Calculated properties

With HSE06+D3, we obtain for GaLaSb₂ in C222₁ a density of 7.22 g/cm³ and an energy relative to competing phases of -31 meV/atom.

Calculations on SnCa₄Te₅ in R-3m with r2SCAN+rVV10 yield a density of 4.74 g/cm³, an energy relative to competing phases of 21 meV/atom and a cohesive energy Ec of 4.06 eV per atom.

With r2SCAN+rVV10, we obtain for In₆ZnHg₂P₅S₄ in I-4m2 a density of 5.26 g/cm³, an energy relative to competing phases of 108 meV/atom, a cohesive energy Ec of 3.10 eV per atom and an electronic DOS g(EF) of 0.16 per eV per atom.

Calculations on Lu2Ir5InB2 in Cmmm with r²SCAN yield a density of 16.25 g/cm³, an energy relative to competing phases of 142 meV/atom, a cohesive energy Ec of 6.56 eV per atom and an electronic DOS g(EF) of 0.43 per eV per atom.

With r²SCAN, we obtain for Ba7Ru2O12 in P21212 a density of 6.12 g/cm³, an energy relative to competing phases of 77 meV/atom and a cohesive energy Ec of 5.26 eV per atom.

Calculations on AuCu₂Y₃Te₆ in P31m with r²SCAN yield a density of 6.45 g/cm³, an energy relative to competing phases of 56 meV/atom and a cohesive energy Ec of 4.14 eV per atom.

Calculations on LaBi2 in C2/m with r²SCAN yield a density of 9.43 g/cm³, an energy relative to competing phases of 11 meV/atom, a cohesive energy Ec of 3.70 eV per atom and an electronic DOS g(EF) of 0.40 per eV per atom.

Calculations on PtPd₂LaB in P4mm with r²SCAN yield a density of 11.05 g/cm³, an energy relative to competing phases of 8 meV/atom, a cohesive energy Ec of 5.61 eV per atom and an electronic DOS g(EF) of 0.17 per eV per atom.

Calculations on Be9Sb2SiTe8 in Pmm2 with r2SCAN+rVV10 yield a density of 4.99 g/cm³, an energy relative to competing phases of 57 meV/atom and a cohesive energy Ec of 3.58 eV per atom.

Calculations on InZnGeAs₃ in C222₁ with r2SCAN+rVV10 yield a density of 5.47 g/cm³, an energy relative to competing phases of 25 meV/atom and a cohesive energy Ec of 3.16 eV per atom.

Calculations on ordered GaTe₀.₅Se₀.₅ in R3m with r2SCAN+rVV10 yield a density of 5.26 g/cm³, an energy relative to competing phases of 32 meV/atom and a cohesive energy Ec of 3.33 eV per atom.

As measured, CuO (monoclinic, C2/c) has a density of 6.4 g/cm³ (298 K). Calculations on CuO (copper(II) oxide) in C2/c with r2SCAN+U yield a density of 6.22 g/cm³ and an energy relative to competing phases of -153 meV/atom.